DFT results

r2SCAN+rVV10 run on Al3SbTe3 in P-3m1, No. 164 finished: theoretical density = 4.24 g/cm3, energy above the lowest-energy combination of other phases = 68 meV atom⁻¹, energy of cohesion = 3.44 eV per atom
HSE06 run on Ho3Th2Pa3O16 in Im-3m, No. 229 finished: theoretical density = 10.04 g/cm3, energy above the lowest-energy combination of other phases = 27 meV atom⁻¹